Computed values

YScCu4 in Immm / DFT (r2SCAN) / elastic tensor component C11: 140 GPa / elastic tensor component C12: 69.0 GPa / elastic tensor component C13: 112 GPa / elastic tensor component C22: 102 GPa / elastic tensor component C23: 63.7 GPa / elastic tensor component C33: 149 GPa